DFT results

Cs adatom on free-standing monolayer h-BN
functional: HSE06
remark: a further charge may be stable
equilibrium charge state at midgap: 1 e
q_max (stable charge states): 1 e
q_min (stable charge states): 0.00 e

t-tellurium, carbon at an interstitial site, Δμ_i = 0 for all elements, relative to the elemental phases
functional: HSE06
remark: an unsure finite-size correction; a lower state may be missing; not checked against measurements
thermodynamically stable charge state at E_F = E_VBM + E_g/2: 0.00 e

sulfur ad-atom on a free-standing InSe sheet one layer thick
functional: r2SCAN+rVV10
equilibrium charge state at midgap: 0.00 e

nitrogen adatom on free-standing single-layer 1T-ZrSe2
functional: r2SCAN+rVV10
equilibrium charge state at midgap: 0.00 e

an adatom of Cl on free-standing monolayer WSe2 (2H) under 2% biaxial compression
functional: dielectric-dependent range-separated hybrid r2SCAN
remark: a charge is only barely stable
equilibrium charge state at midgap: -1 e
q_max (stable charge states): 1 e
q_min (stable charge states): -1 e

(Se_S–V_S) pair, both in one S plane, in free-standing trigonal-prismatic (2H) monolayer MoS2
functional: r2SCAN+rVV10
equilibrium charge state at midgap: 0.00 e

Se on S's site beside a vacancy of S across the layer in free-standing monolayer 2H-WS2
functional: HSE06
equilibrium charge state at midgap: 0.00 e
q_max (stable charge states): 0.00 e
q_min (stable charge states): -1 e

Ag substituting for Mo in free-standing monolayer 2H-MoTe2
functional: dielectric-dependent range-separated hybrid r2SCAN
equilibrium charge state at midgap: 0.00 e
q_max (stable charge states): 1 e
q_min (stable charge states): -1 e